Simulation summary

| formula | space group | case | theory | surface-state fraction G_SS/G of the ballistic conductance (states over 75% localised within 5 Å of the surface) [%] |
|---|---|---|---|---|
| Os | P63/mmc | free-standing 3.02 nm thick (0001) film, 14 atomic layers, 300 K, current along [11-20], by projection on atomic spheres | r2SCAN | 13 |